Computed values

Calculations on neutral Va_{Al} (site 3 of 4) in In2Al4N3P3 (space group P3m1) (48-atom cell, from the pure elements) with r²SCAN+D3(BJ)-ATM yield a formation energy of 5.20 eV.
Calculations on neutral Va_{Nb} (site 4 of 4) in Nb4VC2N3 (space group P3m1) (40-atom cell, from the pure elements) with GAM (remark: doubtful: it includes the strain energy of another functional's geometry) yield a formation energy of 2.98 eV.
With r2SCAN, we obtain for neutral Va_{Na} (site 4 of 4) in Na4FeO3 (space group Cc) (32-atom cell, from the pure elements) (remark: doubtful: the run may have ended in a false, metastable or unconverged electronic or spin state) a formation energy of 1.67 eV.
Calculations on neutral Va_{O} (site 2 of 2) in ScInO3 (space group R3) (40-atom cell, from the pure elements) with PBEsol yield a formation energy of 3.87 eV.